Simulation summary

[r2SCAN] LiLa2AuO6 (P21/c): enthalpy of formation = -2.30 eV/atom